First-principles data

Task: estimate the HSE06 result for NH4Co(HCO2)Cl2 (C2/c).
Answer: high-frequency relative permittivity 2.72, refractive index (RI) 1.65, birefringence magnitude 0.160, reflectance in the transparent region below the gap 0.060 and α_e 12.1 Å³ per formula unit

Task: estimate the r2SCAN and r2SCAN+rVV10 result for P2Se6Ti (R3, #146).
Answer: high-frequency relative permittivity 8.97, ionic permittivity 3.48, refractive index (RI) 2.99, birefringence magnitude 0.730, reflectance in the transparent region below the gap 0.249 and α_e 40.1 Å³ per formula unit

Q: What does HSE06 give for Zn3FeInO6 (R3m)?
A: The high-frequency relative permittivity is 4.10, the refractive index (RI) is 2.02, the birefringence magnitude is 0.001, the reflectance in the transparent region below the gap is 0.115 and the α_e is 15.9 Å³ per formula unit.

Task: estimate the r2SCAN+U and HSE06 result for CrMn5O8 (C2/m, #12).
Answer: high-frequency relative permittivity 4.74, ionic permittivity 5.98, refractive index (RI) 2.18, birefringence magnitude 0.246, reflectance in the transparent region below the gap 0.137 and α_e 20.6 Å³ per formula unit

Q: What does HSE06 give for O8Sr6Zr (Fm-3m, #225)?
A: The high-frequency relative permittivity is 3.23, the refractive index (RI) is 1.80, the birefringence magnitude is 0.000, the reflectance in the transparent region below the gap is 0.081 and the α_e is 26.5 Å³ per formula unit.

Measurements on O4TiZn2 (Fd-3m) find a refractive index of 2.17 (at 589 nm).
Q: What does HSE06 give for tetragonal O4TiZn2?
A: The high-frequency relative permittivity is 4.36, the refractive index (RI) is 2.09, the birefringence magnitude is 0.007, the reflectance in the transparent region below the gap is 0.124 and the α_e is 9.51 Å³ per formula unit.

Q: What does r2SCAN and HSE06 give for Er2CuB4O10 (P21/c)?
A: The high-frequency relative permittivity is 3.46, the ionic permittivity is 6.43, the refractive index (RI) is 1.86, the birefringence magnitude is 0.053, the reflectance in the transparent region below the gap is 0.090 and the α_e is 16.3 Å³ per formula unit.

Task: estimate the HSE06 result for monoclinic Cl3CsSn (P21/c, #14).
Answer: high-frequency relative permittivity 3.27, refractive index (RI) 1.81, birefringence magnitude 0.167, reflectance in the transparent region below the gap 0.083 and α_e 17.0 Å³ per formula unit

Q: What does HSE06 give for BiInO3 (R3c, #161)?
A: The high-frequency relative permittivity is 5.03, the refractive index (RI) is 2.24, the birefringence magnitude is 0.068, the reflectance in the transparent region below the gap is 0.147 and the α_e is 9.92 Å³ per formula unit.

Q: What does HSE06 give for Mg4V2O9 (P-3c1)?
A: The high-frequency relative permittivity is 4.23, the refractive index (RI) is 2.06, the birefringence magnitude is 0.002, the reflectance in the transparent region below the gap is 0.119 and the α_e is 18.4 Å³ per formula unit.

In the lab, NaBe4SbO7 (P63mc) shows a refractive index of 1.77 (swedenborgite, single crystal, at 589 nm, along c).
Task: estimate the HSE06 result for NaBe4SbO7 (P63mc).
Answer: high-frequency relative permittivity 3.07, refractive index (RI) 1.75, birefringence magnitude 0.003, reflectance in the transparent region below the gap 0.075 and α_e 11.0 Å³ per formula unit

Q: What does r2SCAN give for BaLa2O5Pd (P4/mbm, #127)?
A: The high-frequency relative permittivity is 5.24, the ionic permittivity is 24.0, the refractive index (RI) is 2.29, the birefringence magnitude is 0.093, the reflectance in the transparent region below the gap is 0.153 and the α_e is 19.7 Å³ per formula unit.

Task: estimate the HSE06 result for beta-AsLiO5V.
Answer: high-frequency relative permittivity 3.51, refractive index (RI) 1.87, birefringence magnitude 0.123, reflectance in the transparent region below the gap 0.093 and α_e 9.88 Å³ per formula unit

Task: estimate the HSE06 result for zircon-type HoO4P.
Answer: high-frequency relative permittivity 3.03, refractive index (RI) 1.74, birefringence magnitude 0.094, reflectance in the transparent region below the gap 0.073 and α_e 6.80 Å³ per formula unit

Task: estimate the HSE06 result for B2CaH16N4 (C2/m, #12).
Answer: high-frequency relative permittivity 2.57, refractive index (RI) 1.60, birefringence magnitude 0.036, reflectance in the transparent region below the gap 0.054 and α_e 14.8 Å³ per formula unit

Task: estimate the HSE06 result for double perovskite NdO6Sr2Ta.
Answer: high-frequency relative permittivity 3.89, refractive index (RI) 1.97, birefringence magnitude 0.013, reflectance in the transparent region below the gap 0.107 and α_e 17.3 Å³ per formula unit

Task: estimate the r2SCAN result for AgTiF5 (Immm) (remark: has imaginary modes).
Answer: high-frequency relative permittivity 2.85, ionic permittivity 14.6, refractive index (RI) 1.69, birefringence magnitude 0.156, reflectance in the transparent region below the gap 0.065 and α_e 10.0 Å³ per formula unit

Q: What does r2SCAN and r2SCAN+rVV10 give for BaIn2Te2S2 (Cccm)?
A: The high-frequency relative permittivity is 6.09, the ionic permittivity is 4.64, the refractive index (RI) is 2.47, the birefringence magnitude is 0.528, the reflectance in the transparent region below the gap is 0.179 and the α_e is 35.0 Å³ per formula unit.

Task: estimate the HSE06 result for O3Pm2 (Ia-3, #206).
Answer: high-frequency relative permittivity 3.70, refractive index (RI) 1.92, birefringence magnitude 0.000, reflectance in the transparent region below the gap 0.100 and α_e 9.50 Å³ per formula unit

Q: What does r2SCAN and r2SCAN+rVV10 give for InAlS3 (Cmc21)?
A: The high-frequency relative permittivity is 5.99, the ionic permittivity is 5.28, the refractive index (RI) is 2.45, the birefringence magnitude is 0.407, the reflectance in the transparent region below the gap is 0.176 and the α_e is 15.6 Å³ per formula unit.

Task: estimate the r2SCAN and r2SCAN+rVV10 result for MoS4W (P-6m2, #187).
Answer: high-frequency relative permittivity 11.2, ionic permittivity 0.06, refractive index (RI) 3.35, birefringence magnitude 1.375, reflectance in the transparent region below the gap 0.292 and α_e 20.0 Å³ per formula unit

Q: What does HSE06 give for Tm2OS2 (P21/c)?
A: The high-frequency relative permittivity is 5.51, the refractive index (RI) is 2.35, the birefringence magnitude is 0.080, the reflectance in the transparent region below the gap is 0.162 and the α_e is 13.1 Å³ per formula unit.

Q: What does r2SCAN+U and HSE06 give for CrO12P3SnSr (R-3, #148)?
A: The high-frequency relative permittivity is 2.86, the ionic permittivity is 6.34, the refractive index (RI) is 1.69, the birefringence magnitude is 0.026, the reflectance in the transparent region below the gap is 0.066 and the α_e is 21.1 Å³ per formula unit.

Task: estimate the r2SCAN result for Ba2MgB6O12 (R-3).
Answer: high-frequency relative permittivity 2.83, ionic permittivity 4.50, refractive index (RI) 1.68, birefringence magnitude 0.111, reflectance in the transparent region below the gap 0.065 and α_e 21.7 Å³ per formula unit